Simulation summary

Task: estimate the TASK result for interstitial O near the Ge(001)/HfO2 interface (5.9 Å into the amorphous HfO2 from interface 1, the upper (001) face of Ge against HfO2, bonded to 3 Hf + 1 O at charge 0, bonded to 3 Hf at charge -2) (remark: one site in one model; a metastable level in HSE06; the same calculation in HSE06 missed its lab check).
Answer: Et − Ev (0/-1), Ge 0.17 eV

Task: estimate the r²SCAN result for a single Ge vacancy in the near-interface region of GeO2 on (001)-oriented Ge (8.4 Å into the Ge from interface 2, at a site bonded to 4 Ge) (remark: one site in one model; one charge is only metastable; not converged with the cell's size; the same calculation in HSE06 missed its lab check).
Answer: Et − Ev (+1/0), Ge -0.46 eV, Et − Ev (0/-1), Ge -0.14 eV, Et − Ev (-2/-3), Ge 0.48 eV and Et − Ev (-3/-4), Ge 0.72 eV

Task: estimate the HSE06 result for interstitial H near the interface of Al2O3 on Ge(001) (2.2 Å into the amorphous Al2O3 from interface 2, the lower (001) face of Ge against Al2O3, bonded to 1 O at charge +1, bonded to 1 O at charge -1) (remark: one site in one model; one charge is only metastable; the H stays a proton, with its electrons on the stack's own atoms; this method missed its lab check).
Answer: Et − Ev (+1/0), Ge 1.03 eV, trap level depth Ec − Et for the +1/0 transition, relative to Ec of germanium -0.37 eV, Fermi level above the amorphous Al2O3 VBM at which charge states +1 and 0 have equal formation energy 3.29 eV and separation between the amorphous Al2O3 conduction-band edge and the +1/0 trap level, EC − Et 2.14 eV

Task: estimate the r²SCAN result for a near-interface Ge vacancy in pseudomorphic Ge on Si(001) (2.2 Å into the Ge from interface 1, at a site bonded to 4 Ge) (remark: one site in one model; the same calculation in HSE06 missed its lab check).
Answer: Et − Ev (-1/-2), Ge 0.07 eV